With EAM (force field), we obtain for Ag6Cu [R-3] a C44 of 29.03 GPa, a Poisson's ratio (Voigt–Reuss–Hill average) of 0.364, a longitudinal wave velocity of the polycrystalline aggregate of 3.934 km s⁻¹, a transverse elastic wave velocity in the polycrystal of 1.817 km s⁻¹ and an elastic-constant Debye temperature TD of 239.4 K. With PET-OMat-S (machine-learned potential), we obtain for Cu4C4N4SeS3 [R3m] a C44 of 10.80 GPa, a highest phonon frequency at q = 0 for the cell used in the calculation of 2186 cm⁻¹, a formation energy referenced to the R3m phases of CuCNS and CuCNSe of 1.679 meV per atom, a Poisson's ratio (Voigt–Reuss–Hill average) of 0.330, a longitudinal wave velocity of the polycrystalline aggregate of 4.806 km s⁻¹ and a transverse elastic wave velocity in the polycrystal of 2.422 km s⁻¹. With PET-OMat-S (machine-learned potential), we obtain for NiCu4 [No. 139] a C44 of 90.95 GPa, a Poisson's ratio (Voigt–Reuss–Hill average) of 0.336, a longitudinal wave velocity of the polycrystalline aggregate of 5.068 km s⁻¹, a transverse elastic wave velocity in the polycrystal of 2.521 km s⁻¹ and an elastic-constant Debye temperature TD of 372.8 K. With SevenNet-l3i5 (machine-learned potential), we obtain for Lu3Ni2PdPb3 [P-62m] a C44 of 30.47 GPa, a highest phonon frequency at q = 0 for the cell used in the calculation of 166.2 cm⁻¹, a formation energy referenced to the P-62m phases of LuNiPb and LuPdPb of 28.90 meV per atom, a Poisson's ratio (Voigt–Reuss–Hill average) of 0.384, a longitudinal wave velocity of the polycrystalline aggregate of 3.040 km s⁻¹ and a transverse elastic wave velocity in the polycrystal of 1.319 km s⁻¹. With PBEsol, we obtain for SrCaSi [F-43m] a C44 of 15.06 GPa, a Poisson's ratio (Voigt–Reuss–Hill average) of 0.256, a longitudinal wave velocity of the polycrystalline aggregate of 4.830 km s⁻¹, a transverse elastic wave velocity in the polycrystal of 2.768 km s⁻¹ and an elastic-constant Debye temperature TD of 286.2 K. Calculations on CsKCd2Sb2 [P-3m1] with PBEsol yield a C44 of 10.78 GPa, a Poisson's ratio (Voigt–Reuss–Hill average) of 0.230, a longitudinal wave velocity of the polycrystalline aggregate of 2.992 km s⁻¹, a transverse elastic wave velocity in the polycrystal of 1.772 km s⁻¹ and an elastic-constant Debye temperature TD of 176.5 K. Calculations on MnFe6Ge6 [No. 191] with r2SCAN (remark: doubtful) yield a C44 of 51.45 GPa, a Poisson's ratio (Voigt–Reuss–Hill average) of 0.256, a longitudinal wave velocity of the polycrystalline aggregate of 5.362 km s⁻¹, a transverse elastic wave velocity in the polycrystal of 3.070 km s⁻¹ and an elastic-constant Debye temperature TD of 425.6 K. With MACE-MPA-0 (machine-learned potential), we obtain for BaAgO2 [No. 65] a C44 of 31.41 GPa, a Poisson's ratio (Voigt–Reuss–Hill average) of 0.263, a longitudinal wave velocity of the polycrystalline aggregate of 4.487 km s⁻¹, a transverse elastic wave velocity in the polycrystal of 2.546 km s⁻¹ and an elastic-constant Debye temperature TD of 324.1 K.